Calculated properties

Crystal & Space group & Functional & Static ε$_{r}$ & experimental value \\
\hline
MgNa$_{2}$GeS$_{4}$ & I-42m & DFT (r2SCAN) & 12.3 & - \\
MgCa$_{5}$P$_{4}$ & Pmn2$_{1}$ & r2SCAN+rVV10 & 17.1 & - \\
ScAgCs$_{2}$F$_{6}$ & Fm-3m & DFT (r2SCAN) & 8.4 & - \\
In$_{3}$Lu$_{3}$GeF$_{22}$ & R-3 & DFT (r2SCAN) & 5.6 & - \\
vanadium antimonate & Cc & r2SCAN+rVV10 & 39.0 & - \\
potassium metatitanate & Pna2$_{1}$ & r2SCAN+rVV10 & 6.5 & - \\
ZnLa$_{2}$BaO$_{5}$ & I4/mcm & DFT (PBEsol) & 32.8 & static permittivity = 20.3 (ceramic, at microwave frequency) \\
tetragonal YLiO$_{2}$ & - & DFT (PBEsol) & 30.1 & - \\
sodium tin tribromide & P6$_{3}$ & r2SCAN+rVV10 & 17.6 & - \\
Ga$_{3}$AsO$_{6}$ & P-3 & r2SCAN+D4 & 9.7 & - \\
orthorhombic perovskite PaNaO$_{3}$ & - & DFT (r2SCAN) & 19.9 & - \\
RbSr(CO3)F & P-6m2 & DFT (r2SCAN) & 6.9 & - \\
ScAgS$_{2}$ & C2 & DFT (r2SCAN) & 19.1 & - \\
Hf$_{2}$BaGeS$_{6}$ & Pmc2$_{1}$ & DFT (r2SCAN) & 17.2 & - \\
K$_{3}$V$_{3}$O$_{14}$As$_{2}$ & P31m & DFT (r2SCAN) & 13.8 & - \\
BaRbBr$_{3}$ & R3c & r2SCAN+rVV10 & 5.4 & - \\
titanyl fluoride & Cc & r2SCAN+rVV10 & 14.2 & - \\
AuRbS & Cmcm & DFT (r2SCAN) & 8.4 & - \\
alpha-lanthanum metaborate & - & r2SCAN+rVV10 & 8.7 & - \\
Sn$_{2}$BiSe$_{3}$Br & Cm & r2SCAN+rVV10 & 61.3 & - \\
CsLiPb2Te3 & R3m & DFT (r2SCAN) & 25.9 & - \\
BiAlB$_{2}$O$_{6}$ & R-3c & DFT (r2SCAN) & 14.2 & - \\
GaScO$_{3}$ & P6$_{3}$/mmc & DFT (r2SCAN) & 22.9 & - \\
rubidium metaborate & Fd-3m & DFT (r2SCAN) & 14.8 & - \\
AuCuS & Cmcm & hybrid DFT (HSE06) & 8.9 & - \\
strontium nitride fluoride & R-3m & DFT (r2SCAN) & 20.4 & - \\
Ag$_{2}$SrI$_{4}$ & I422 & r2SCAN+rVV10 & 10.5 & - \\
iridium tribromide & R-3 & r2SCAN+rVV10 & 5.9 & - \\
LiScO2 & I41/amd & DFT (r2SCAN) & 23.1 & - \\
ZrFeS & F-43m & DFT (r2SCAN) & 39.1 & - \\
CdBiSe$_{2}$I & C2/m & r2SCAN+rVV10 & 35.0 & - \\
calcium pyroniobate & Pna2$_{1}$ & DFT (r2SCAN) & 127.7 & Ca2Nb2O7 (monoclinic, P21): static permittivity = 45 (constant strain, 11 component) \\